At the r2SCAN+rVV10 level, InPSi₂ (space group P2₁) shows a mean atomic volume of 22.4 A^3/atom.
According to r²SCAN, Ca4Bi2O (space group I4/mmm) has a mean atomic volume of 26.4 A^3/atom.
At the r²SCAN level, Mo2RuAl4B2 (space group I-4m2) shows an incompressibility of 209 GPa.
According to r2SCAN+rVV10, a (1 1 2)-oriented Cl₆KV surface (space group I4̄) (remark: may be polar) has a surface formation energy of 0.28 J m-2.
At the r2SCAN+rVV10 level, Ga₂Mn₂S₅ (space group P3̄m1) shows a G-modulus of 26 GPa and an elastic modulus (E) of 65 GPa.
At the r2SCAN, intrinsic part, bands filled at 300 K level, NaO₆SrTaW (space group P4mm) shows a r2SCAN spin Hall conductivity with spin polarization parallel to the spin current of 62 ħ/e S/cm and a spin Hall conductivity (r2SCAN) of -72 ħ/e S/cm.
At the r²SCAN level, zinc-blende ruthenium monocarbide shows a net spin moment of 0.00 μB/atom.
At the r2SCAN+rVV10 level, CsInO₂ (space group I4̄2d) shows a calculated band gap of 2.46 eV.
At the HSE06 with independent particles, at long wavelengths level, NaCaTiTaO6 (space group P21) (wavelength: 365) shows a static refractive index (HSE06, independent-particle approximation) of 2.07 and a static birefringence Δn (HSE06, IPA) of 0.023.
According to HSE, ordered Ba₀.₅Sr₀.₅HfO₃ (space group Pmn2₁) has a calculated direct band gap of 5.50 eV.
According to r2SCAN+rVV10, Ge₅SbTe₄ (space group I4/mmm) has a ħω_p,a of 4.15 eV, an intraband plasma frequency for b-axis polarisation of 4.15 eV, a c-axis plasma frequency of 2.87 eV and a highest Drude plasma frequency along any direction of 4.15 eV.
According to HSE, MoO₃ (molybdic oxide) (space group Pbcn) has a formation energy of -1.88 eV per atom. Experimentally, MoO3 (molybdite, Pnma) has a formation enthalpy of -745.2 kJ/mol (298 K).
At the the Boltzmann equation for a metal (r2SCAN, scaled by Ziman's formula, with PBEsol's spin-orbit correction) level, TaZn₃ (space group Pm3̄m) (spin-orbit: if heavy) shows a ρ_ph(77 K) from Ziman's formula (r2SCAN, with any SOC correction) of 1.95 μΩ cm.
According to r2SCAN+rVV10 for the defects, against the other code's G0W0 band edges, SrPb4Se5 (space group I4/m) has a p-type pinning level above the G0W0 valence band edge of 0.19 eV and a depth of the n-type pinning level below the G₀W₀ quasiparticle CBM of -0.22 eV.
At the r2SCAN+rVV10 level, Cu3AsS3 (space group R3c) shows a net spin moment of 0.00 μB/atom.
At the r2SCAN+rVV10 level, K₂O₇V₂Zn (space group P4₂/mnm) shows a mean atomic volume of 16.1 A^3/atom.
According to r²SCAN, Cd₃O₈Sb₂ (space group C2/m) has a lattice thermal conductivity along the most conductive direction at 300 K (BTE, r2SCAN) of 8.15 W/(m·K).
According to HSE, CaGeN2 (space group P41212) has a calculated band gap of 4.07 eV.
At the r²SCAN level, AlCr₈Ta₃ (space group P3m1) shows a calculated density of 10.18 g/cm³, an energy above the lowest-energy combination of other phases of 148 meV per atom, a crystal binding energy relative to isolated atoms of 4.54 eV per atom and a DOS(E_F) of 0.51 per eV per atom.
According to r²SCAN, AlBN2 (space group I-42d) (remark: without LO-TO splitting) has a highest Γ-point phonon frequency of 896 cm-1.
According to r²SCAN, r-boron nitride has an ε_inf of 3.72, a lowest zone-center optical phonon frequency of 778 cm-1, a highest phonon frequency at Γ with the non-analytical term correction of 1617 cm-1 and an average frequency ω_avg of the polar lattice vibrations of 1255 cm-1. In experiments on BN (cubic), the electronic permittivity is 4.5 (polycrystal, 298 K, hot-pressed compact of crystallites, infrared reflectivity oscillator analysis).
According to Boltzmann equation in r2SCAN+rVV10, ordered TlIn₀.₅Al₀.₅Te₂ (space group P4/nbm) (temperature: 300) has a BTE-calculated mean phonon thermal conductivity κ_ph at 300 K using the r²SCAN functional of 0.38 W/(m·K), a smallest principal value of the lattice thermal conductivity tensor at 300 K from the Boltzmann transport equation with r²SCAN of 0.23 W/(m·K), a max-to-min anisotropy ratio of the phonon thermal conductivity at 300 K from r²SCAN BTE calculations of 2.93, a mean phonon Γ/ω at 300 K (r2SCAN BTE) of 7.52 % and a wave-like tunneling fraction of the lattice thermal conductivity at 300 K from the Boltzmann transport equation with r2SCAN of 21.64 %.
At the r2SCAN+U level, O₃TiV (space group Pna2₁) shows a G-modulus of 58 GPa and an elastic modulus (E) of 153 GPa.
According to the Bethe-Salpeter equation for an X-ray absorption spectrum (on r2SCAN's bands), F₈OS (space group P2₁) has a Bethe–Salpeter O 1s photoabsorption cross section at the lowest-energy peak of 10.12 Mb.
At the r²SCAN level, AlCoRuTi (space group F4̄3m) shows a net spin moment of 0.00 μB/atom.
According to AMSET without the carriers' screening of phonons (r2SCAN's bands fitted to HSE06's, with spin-orbit coupling), Ag₃TaTe₄ (space group P4̄3m) (temperature: 600, bands: hse06, carriers: holes, doping: 19) has a p-type carrier mobility at 600 K computed with AMSET of 72 cm² V⁻¹ s⁻¹, an AMSET hole mobility along the second-best axis at 600 K of 72 cm² V⁻¹ s⁻¹, a fraction of hole scattering due to polar phonons in the pure crystal at 600 K of 86 %, a Fröhlich scattering rate for holes in the pristine material at 600 K of 36.0 per ps, a μ_h (p = 10¹⁹ cm⁻³, 600 K, AMSET) of 47 cm² V⁻¹ s⁻¹ and a p-type conductivity at p = 10¹⁹ cm⁻³ and 600 K (AMSET) of 75 S/cm.
At the r²SCAN level, AsSr (space group P6̄2m) shows a high-frequency dielectric constant ε_∞ (r2SCAN) of 7.34.
According to r2SCANh, Br₄Cl₂Fe₄O₁₀PbSr₆ (space group P4̄m2) has a mean atomic volume of 19.2 A^3/atom.
According to HSE, Ag2In2Te3Se (space group C2) (temperature: 300) has a HSE06 BTE lattice thermal conductivity κ_L in the best-conducting direction at 300 K of 1.69 W/(m·K), an orientation-averaged phonon thermal conductivity at 300 K excluding phonon-isotope scattering (BTE with the HSE06 hybrid functional) of 1.63 W/(m·K), a fraction of the scattering of heat-carrying phonons arising from four-phonon (4ph) processes in an HSE06 Boltzmann transport calculation at 300 K of 23.4 %, a thermal-conductivity-weighted median phonon mean free path at 300 K from HSE06 BTE calculations of 109.7 nm, a lattice thermal conductivity κ_a at 300 K (Boltzmann transport, HSE06 hybrid functional) of 1.68 W/(m·K) and a κ_L along b at 300 K (BTE, HSE06) of 1.60 W/(m·K).
At the r²SCAN level, SrAl2O(BO3)2 (space group R-3c) shows an ε_inf of 2.36, a lowest zone-center optical phonon frequency of 20 cm-1 and a highest phonon frequency at Γ with the non-analytical term correction of 1406 cm-1.
According to r²SCAN, As₁₂Ge₅SiZn₆ (space group I4̄) has a net spin moment of 0.00 μB/atom.
According to r²SCAN, AgP2 (space group P21/c) has a net spin moment of 0.00 μB/atom.